Rh_3 cluster on the bare TiN(111) surface with Ti as the outermost layer (most favorable adsorption geometry found, cluster unreacted with the surface) was studied in RPBE (remark: the same calculation in r2SCAN+rVV10 missed its lab check; the slab's magnetism may be an artefact), where its energy per metal atom referenced to the bulk phase of the metal equals -0.84 eV and its per-atom atomisation energy of the adsorbed cluster into gas-phase atoms, leaving the clean slab equals 5.82 eV.

Within r2SCAN+rVV10, a 2-atom Ir cluster on Pt(111) (lowest form found, unreacted with the surface) (remark: this method missed its lab check; the program warned about an electronic state) is found to have an energy per metal atom referenced to the bulk phase of the metal of 2.05 eV and a per-atom atomisation energy of the adsorbed cluster into gas-phase atoms, leaving the clean slab of 5.52 eV.

a 4-atom Ru cluster on Si(111), with one CH3 on each top Si atom (lowest form found, unreacted with the surface) was studied in rev-vdW-DF2 (remark: the same calculation in r2SCAN+rVV10 missed its lab check), where its energy per metal atom referenced to the bulk phase of the metal equals 3.70 eV and its per-atom atomisation energy of the adsorbed cluster into gas-phase atoms, leaving the clean slab equals 3.46 eV.

a 5-atom Cu cluster on a free monolayer of MoS2, with one top S in 16 missing (lowest form found, unreacted with the surface) was studied in rev-vdW-DF2 (remark: the same calculation in r2SCAN+rVV10 missed its lab check), where its energy per metal atom referenced to the bulk phase of the metal equals 1.04 eV and its per-atom atomisation energy of the adsorbed cluster into gas-phase atoms, leaving the clean slab equals 2.56 eV.